| Compound | Symmetry | System | Functional | Result | expt. |
|---|---|---|---|---|---|
| TiV$_{2}$CN$_{2}$ | P6$_{3}$/mmc, no. 194 | - | r2SCAN | bulk modulus 316 GPa | - |
| As$_{2}$S | Cmcm, no. 63 | - | r2SCAN+rVV10 | volume 25 Å³/atom | - |
| K2Na2InAl3Bi4Sb12 | Pm | - | r2SCAN+rVV10 | shear modulus 15 GPa; Young's modulus 38 GPa | - |
| WO$_{2}$ | Fm-3m, no. 225 | temperature: 300 | Boltzmann equation in the hybrid HSE06 | mean width of the phonons, as a share of their frequency, at 300 K by the Boltzmann equation in HSE06 0.90 %; share of the lattice thermal conductivity that is tunnelling between modes at 300 K by the Boltzmann equation in HSE06 0.73 % | - |
| Ca2Mg2Cu3Zn12 | R-3m | - | r2SCAN | formation energy -0.2 eV/atom | - |
| cinnabar-type CdTe | - | - | HSE06+D3 | formation energy -0.4 eV/atom | CdTe (F-43m): formation enthalpy -93 kJ/mol |
| Mg19Zn8N18 | R3m | - | r2SCAN | magnetic moment 0.0 μB/atom | - |
| FeScF$_{5}$ | C2/c, no. 15 | - | r2SCAN+U | lowest optical vibration at Γ 46 cm⁻¹ | - |
| MgAl$_{3}$NOF$_{12}$ | Cm, no. 8 | - | HSE06+D3 | magnetic moment 0.0 μB/atom | - |
| FePdP | P-62m | - | r2SCAN | theoretical band gap 0.0 eV | - |
| (20-1) Zr$_{5}$Mo surface | C2/m, no. 12 | - | r2SCAN | surface energy 1.7 J/m2 | - |
| CdAsP | P4$_{1}$2$_{1}$2, no. 92 | temperature: 600, bands: hse06, carriers: electrons, doping: 19 | strained cells' stresses (r2SCAN) | longitudinal modulus, as AMSET was given it 90 GPa | - |
| delafossite CuAlO2 | R-3m | temperature: 300 | HSE06 | lattice thermal conductivity along c at 300 K by the Boltzmann equation in HSE06 77.35 W/(m K) | thermal conductivity 3.5 W/(m K) (delafossite, 298 K, bulk material) |
| K2HfReO6 | P-6m2 | - | r2SCAN+rVV10 | bulk modulus 106 GPa | - |
| RbGdTi$_{2}$O$_{6}$ | Cmc2$_{1}$, no. 36 | - | r2SCAN, with HSE06's ε∞ | static dielectric constant 36 | - |
| Mg5Re2H12 | R-3m | - | HSE06 | theoretical band gap 2.8 eV | - |
| zinc blende BeS | - | - | r2SCAN | lattice thermal conductivity along a at 300 K by the Boltzmann equation in r2SCAN 149.82 W/(m K); lattice thermal conductivity along b at 300 K by the Boltzmann equation in r2SCAN 149.82 W/(m K); lattice thermal conductivity along c at 300 K by the Boltzmann equation in r2SCAN 149.82 W/(m K); free path beyond which half of the heat is carried at 300 K by the Boltzmann equation in r2SCAN 153.5 nm; mean lattice thermal conductivity with one isotope of each element at 300 K by the Boltzmann equation in r2SCAN 162.43 W/(m K); share of the heat-carrying phonons' scattering that is by four-phonon collisions at 300 K by the Boltzmann equation in r2SCAN 5.1 % | - |
| Na3Ag2AuS3 | Pnma | - | r2SCANh, of the electrons alone, at long wavelengths | birefringence 0.467; refractive index 2.128 | - |
| Fe2Ir3Sn | Cmmm | double counting: fixed, kelvin: 600 | r2SCAN+DMFT at 600 K with a fixed double counting, paramagnetic | paramagnet's gap by DMFT 0.0 eV; largest instantaneous local moment along one axis by DMFT 2.58 μB | - |
| RbTlCdSe$_{3}$ | C2/c, no. 15 | - | r2SCAN+rVV10 | formation energy -0.8 eV/atom | - |
| Ba2SnWO6 | R-3 | - | TASK | theoretical excess of the least direct gap over the band gap in TASK 0.00 eV | - |
| NbGaSi | Fdd2, no. 43 | spin-orbit: if heavy | r2SCAN | phonon-limited resistivity at 300 K along the best direction in r2SCAN, with any correction for spin-orbit coupling 20.48 μΩ cm; ratio of the highest to the lowest resistivity by direction in r2SCAN, with any correction for spin-orbit coupling 1.02; phonon-limited resistivity at 77 K by Ziman's formula in r2SCAN, with any correction for spin-orbit coupling 2.48 μΩ cm; rise of the phonon-limited resistivity with temperature at 300 K in r2SCAN, with any correction for spin-orbit coupling 0.381 % per K; Drude lifetime of the electrons at 300 K in r2SCAN, with any correction for spin-orbit coupling 12.3 fs; plasma energy in r2SCAN, with any correction for spin-orbit coupling 4.38 eV | - |
| GdYCu$_{2}$O$_{4}$ | P-3m1, no. 164 | - | r2SCAN | magnetic moment 0.0 μB/atom | - |
| PdIn | P6$_{3}$/mmc, no. 194 | - | G0W0@r2SCAN | lifetime of electrons at 2 eV by G0W0 8.3 fs; inelastic mean free path of electrons at 2 eV by G0W0 11.5 nm; inelastic mean free path of electrons at 5 eV by G0W0 2.7 nm; lifetime of holes at 2 eV by G0W0 20.5 fs; inelastic mean free path of holes at 2 eV by G0W0 6.3 nm | - |